Simulation summary

crystal	space group	case	theory	remark	result
amorphous InGaZnO₄	-	O atom (neighbours Zn at 1.88 Å (which has 4 O), Zn at 1.88 Å (3 O), In at 2.05 Å (5 O); 2.49 Å from the defect) at an O vacancy holding one H (charge +1; as H on metal; the missing O was bonded to 1 In, 1 Ga and 1 Zn; nearest metals Ga at 1.7 Å, Zn at 2.1 Å, In at 2.3 Å, Zn at 2.8 Å and Zn at 3.0 Å)	HSE06 ΔSCF on r2SCAN geometries	not checked against measurements; a learned potential made the glass; without the cell's charged background, about 0.2 eV higher per unit of positive charge	core-electron binding energy shift ΔCEBE of O 1s from the O mean in the defect-free film -0.23 eV
monoclinic O₂Zr	P2₁/c	point defect Nb(Zr), charge +1, atom: O with 1 Nb at 1.92 Å and 2 Zr at 2.16 to 2.24 Å, 1.9 Å from the defect	r2SCAN ΔSCF	such values missed their lab check	ΔEB(O 1s) relative to the same site in the perfect lattice 0.64 eV; O 1s BE shift referenced to the mean over O sites in the pristine host 0.42 eV; O 1s BE shift due to initial-state effects, relative to the same lattice site in the pristine bulk 0.83 eV; screening contribution to the O 1s binding-energy shift with respect to the corresponding site in the pristine crystal -0.19 eV
alpha-quartz SiO2	P3221	F on O's site next to a vacancy of O, charge -1, atom: O with 2 Si at 1.59 to 1.75 Å, 2.4 Å from the defect	HSE06 ΔSCF on r2SCAN geometries	such values missed their lab check	O 1s core-level shift relative to the perfect crystal -2.30 eV
a-Al₂O₃ with OH coverage of 7.2 nm⁻²	-	O atom (bonded to H and S; donating an H bond to O) of intact adsorbed MeSO3H, adsorbate coverage of 0.90 per nm²	r2SCAN ΔSCF on r2SCAN+rVV10 geometries	not checked against measurements; one small patch, and a learned potential made the glass; the surface is metastable, as it has a lower form; at best metastable, as a reacted form is lower	core-level O 1s binding-energy shift (relative to O bonded to H and S in gaseous MeSO3H) -1.69 eV; initial-state part of the O 1s shift (relative to O bonded to H and S in gaseous MeSO3H) -0.46 eV; final-state (screening) part of the O 1s shift (relative to O bonded to H and S in gaseous MeSO3H) -1.23 eV
a-In–Ga–Zn–O with cation ratio In:Ga:Zn = 2:2:1	-	O atom (of a hydroxyl; neighbours Zn at 1.99 Å (which has 4 O), In at 2.16 Å (6 O), In at 2.51 Å (6 O); H at 0.971 Å; 0.97 Å from the defect) at interstitial H (charge +1; as a hydroxyl; nearest metals Zn at 2.3 Å, In at 2.5 Å, Zn at 2.6 Å, In at 2.6 Å and In at 2.8 Å)	r2SCAN ΔSCF	a learned potential made the glass; without the cell's charged background, about 0.2 eV higher per unit of positive charge	core-electron binding energy shift ΔCEBE of O 1s from the O mean in the defect-free film 1.29 eV
a-In–Ga–Zn–O with cation ratio In:Ga:Zn = 5:1:6	-	O atom (neighbours Zn at 1.91 Å (which has 4 O), In at 2.06 Å (5 O), In at 2.20 Å (6 O), Zn at 2.26 Å (5 O)), quenched sample no. 2, free of defects	HSE06 ΔSCF on r2SCAN geometries	not checked against measurements; a learned potential made the glass	core-electron binding energy shift ΔCEBE of O 1s from the O mean in the defect-free film -0.29 eV
CoSi₂(111) (bare, Si-Co-Si termination)	-	O atom (bonded to C, and to Si of the surface) of intact adsorbed EtCOOH, adsorbate coverage of 0.91 per nm²	PBEsol ΔSCF on r2SCAN+rVV10 geometries	not checked against measurements; at best metastable, as a reacted form is lower	core-level O 1s binding-energy shift (relative to O bonded to C in gaseous EtCOOH, after adding the adsorbate-free surface's work function) 0.20 eV
hydroxylated monoclinic HfO2(-111), with 2.3 terminal OH and 2.3 bridging OH per nm²	-	O atom (in C12H27HfO3; bonded to C and Hf, and to Hf of the surface; one of 2 alike) of the adsorbed product of the step O-H* + Hf(OtBu)4 → O-Hf(OtBu)3* + tBuOH, coverage 0.76 per nm²	r2SCAN ΔSCF on r2SCAN+rVV10 geometries	not checked against measurements; the product may have lower forms	core-level O 1s binding-energy shift (relative to O bonded to C and Hf in gaseous Hf(OtBu)4) 0.28 eV; initial-state part of the O 1s shift (relative to O bonded to C and Hf in gaseous Hf(OtBu)4) 1.38 eV; final-state (screening) part of the O 1s shift (relative to O bonded to C and Hf in gaseous Hf(OtBu)4) -1.10 eV
RuAl(110) (clean surface)	-	O atom (in C2CoNO3; bonded to C, and to Ru of the surface) of reacted Co(CO)3(NO) (split into C2CoNO3 (on Al and Ru) and CO (on Ru)), adsorbate coverage of 1.00 per nm²	PBEsol ΔSCF on r2SCAN+rVV10 geometries	not checked against measurements; other products may be lower	BE(O 1s) + Φ(adsorbate-free surface) − BE(O 1s, O bonded to C in Co(CO)₃(NO) gas) -4.24 eV
Al₂O₃ layer on the (0001) surface of Al₀.₂₅Ga₀.₇₅N	-	O atom (bonded to 4 Al at 1.78 to 2.15 Å; 2.4 Å from the defect's centre; 4.9 Å into the amorphous Al2O3 from the interface at the Ga face (0001) of Al0.25Ga0.75N) at an O vacancy (charge 0; 3.9 Å into the amorphous Al2O3 from the interface at the N face (000-1) of Al0.25Ga0.75N) in a stack	r2SCAN ΔSCF on HSE06 geometries	atoms' shifts narrowly missed their lab check; one small model of the interface; the glass has partly ordered	defect-induced shift in the O 1s binding energy of the same atom -0.21 eV
structural model 3 of SiO₂ on (001)-oriented Si	-	O atom (bonded to 2 Si at 1.61 to 1.62 Å with an angle of 139°; 3.8 Å from the defect's centre; 3.0 Å into the amorphous SiO2 from the interface) at a Si dangling bond (backed by three Si, a centre of the Pb family) with added Cl (charge 0; 0.2 Å into the Si from the interface) in a stack	HSE06 ΔSCF	atoms' shifts narrowly missed their lab check; one small model of the interface	defect-induced shift in the O 1s binding energy of the same atom -0.12 eV
β-N₄Si₃	-	Oᵢ-Mg(Si) pair, charge -2, atom: O with 1 N at 1.51 Å and 1 Mg at 2.04 Å, part of the defect	r2SCAN ΔSCF	such values missed their lab check	O 1s BE shift referenced to the oxygen-on-nitrogen defect with charge +1 -4.82 eV; initial-state contribution to the O 1s core-level shift relative to substitutional O on the N site in charge state +1 -4.58 eV; final-state contribution to the O 1s core-level shift relative to O on the N site in charge state +1 -0.24 eV
a-HfO₂/a-Al₂O₃ stack	-	O atom (bonded to 4 Al at 1.81 to 2.11 Å; 3.9 Å into the amorphous Al2O3 from the interface) in a stack	r2SCAN ΔSCF on HSE06 geometries	atoms' shifts narrowly missed their lab check; one small model of the interface; the band offset between the layers probably has the wrong sign	ΔBE(O 1s) vs. the amorphous HfO₂ interior mean 1.43 eV
monoclinic HfO2(001) on amorphous SiO2	-	O atom (bonded to 1 Si at 1.71 Å and 2 Hf at 2.08 to 2.12 Å; 2.0 Å from the defect's centre; 0.1 Å into the monoclinic HfO2 from the interface) at an O vacancy (charge -1; spin moment 1 μB; 0.2 Å into the monoclinic HfO2 from the interface) in a stack	r2SCAN ΔSCF on HSE06 geometries	atoms' shifts narrowly missed their lab check; one small model of the interface; the mean of any spin-split line	defect-induced shift in the O 1s binding energy of the same atom -0.77 eV
a-In–Ga–Zn–O with cation ratio In:Ga:Zn = 1:3:6	-	O atom (neighbours Zn at 1.91 Å (which has 3 O), Zn at 1.96 Å (5 O), In at 2.08 Å (4 O); 2.77 Å from the defect) at an O vacancy (charge 0; the missing O was bonded to 1 In, 1 Ga and 2 Zn; nearest metals Ga at 1.7 Å, Zn at 1.7 Å, Zn at 1.9 Å, In at 2.8 Å and Ga at 3.5 Å)	HSE06 ΔSCF on r2SCAN geometries	not checked against measurements; a learned potential made the glass	core-electron binding energy shift ΔCEBE of O 1s from the O mean in the defect-free film -0.76 eV
bare Si(100) slab with p(2×2) dimer buckling	-	O atom (bonded to C, and to Si of the surface) of intact adsorbed acetic acid, adsorbate coverage of 0.85 per nm²	PBEsol ΔSCF on r2SCAN+rVV10 geometries	not checked against measurements	O 1s core-level shift (CLS) from the line of O bound to C in gas-phase AcOH -2.04 eV